{"formula": "(10-10) NiAs-type titanium monosulphide surface", "case": "11.3 Å film", "xc": "DFT (PBE)", "density of states within about 0.2 eV of the Fermi level [states/eV per atom]": 0.895}
{"formula": "WN", "sg": "P3m1", "case": "neutral N vacancy, 36-atom cell, N-rich", "xc": "DFT-LDA", "remark": "doubtful: it includes the strain energy of another functional's geometry", "formation energy [eV]": 2.83}
{"formula": "Cd2As3I", "sg": "C2/c", "xc": "HSE06@PBE", "theoretical smallest direct gap [eV]": 1.712}
{"formula": "trigonal ordered In0.5Ga0.5Sb", "sg": "P3m1", "xc": "DFT (PBEsol)", "lattice constant a [Å]": 4.453, "lattice constant c [Å]": 7.354, "density [g/cm³]": 5.629, "mean distance to the nearest neighbour [Å]": 2.698, "mean distance from Sb to its 4 nearest neighbours [Å]": 2.739}
{"formula": "monoclinic ordered Sn0.75Ge0.25O", "sg": "P21", "case": "two-dimensional (2D) nanosheet, 1 layer", "xc": "revTPSS", "remark": "doubtful: it includes the strain energy of another functional's geometry", "formation energy [eV/atom]": -1.19}
{"formula": "(11-20) hexagonal MoRu surface", "sg": "P-6m2", "case": "5.5 Å film", "xc": "DFT (PBEsol)", "work function [eV]": 4.42}
{"formula": "(001) monoclinic IrCo2 surface", "sg": "C2/c", "case": "4.2 Å film", "xc": "PET-OMat-S (machine-learned potential)", "surface energy [J/m2]": 2.07}
{"formula": "HfTiTa2O8", "sg": "I4/mmm", "xc": "DFT (PBEsol)", "volume [Å³/atom]": 10.1}
{"formula": "GeCrTe3", "case": "sheet", "xc": "RPBE", "largest spin moment on one atom [μB]": 3.527}
{"formula": "(010) monoclinic GaAl3As3Sb surface", "sg": "Cm", "case": "4.1 Å film", "xc": "PBE0@PBE", "ionization potential [eV]": 6.12}
{"formula": "monoclinic HfZrSe2Te2", "sg": "C2/m", "case": "two-dimensional (2D) nanosheet, 1 layer", "xc": "DFT (PBE)", "remark": "doubtful", "density of states within about 0.2 eV of the Fermi level [states/eV per atom]": 0.195}
{"formula": "hexagonal B4P3N", "sg": "P63mc", "xc": "SevenNet-l3i5 (machine-learned potential)", "elastic constant C44 [GPa]": 111.1, "highest zone-centre vibration of the computed cell [cm⁻¹]": 959.4, "energy of mixing from BN and BP in the P63mc structure [meV/atom]": 335.7, "Poisson's ratio (Hill average)": 0.214, "Vickers hardness (empirical estimate) [GPa]": 18.66, "longitudinal speed of sound in a polycrystal [km/s]": 10.58}
{"formula": "AlBP2", "sg": "C2/m", "case": "Ge substituting for P (next to 1 B), 25% Ge", "xc": "DFT (PBEsol)", "remark": "doubtful", "density of states within about 0.4 eV of the Fermi level [states/eV per atom]": 0.123}
{"formula": "Ta3NbO10", "sg": "Pm", "xc": "revPBE", "remark": "doubtful: it includes the strain energy of another functional's geometry", "formation energy [eV/atom]": -2.65}
{"formula": "monoclinic WMoS2Se2", "sg": "Cm", "case": "two-dimensional (2D) nanosheet, 5 layers", "xc": "PBE+D3(BJ)", "hole mass (harmonic mean over directions) [m_e]": 0.794}
{"formula": "tetragonal SnSiTe", "sg": "P4/nmm", "case": "two-dimensional (2D) nanosheet, 1 layer", "xc": "DFT-LDA", "work function [eV]": 5.20}